Calculated properties

Zr3SiSe (space group Cmcm), +1.6% biaxial strain in the (001) plane; DFT (PBEsol) (remark: without LO-TO splitting); highest zone-center phonon frequency: 351 cm⁻¹